Mo1 N2 Nb1 in No. 187, neutral V_Nb defect, vs. pure elements, 36 atoms/cell by WC (remark: doubtful: it includes the strain energy of another functional's geometry) → formation energy 1.47 eV
C8 Co3 Ru1 Sc4 in No. 121 by HSE → volume 10.3 Å³/atom
Ge1 N2 O1 Si1 in No. 25, neutral Si_Ge defect, vs. pure elements, 40 atoms/cell by r²SCAN (remark: doubtful: the cell isn't fully relaxed) → formation energy -2.94 eV
In1 Nb1 Ti2 in No. 63 by r²SCAN → formation energy -0.21 eV/atom